First-principles data

[DFT (r2SCAN)] IrGaGe in C2/m: formation energy = -0.4 eV/atom